r²SCAN gives CaAg2Ga4 (C2/m) an interband imaginary permittivity ε″ at 0.5 eV of 71, an interband imaginary permittivity ε″ at 0.75 eV of 50, an interband imaginary permittivity ε″ at 1 eV of 44, an interband imaginary permittivity ε″ at 1.25 eV of 41, an interband imaginary permittivity ε″ at 1.5 eV of 36 and an interband imaginary permittivity ε″ at 2 eV of 25.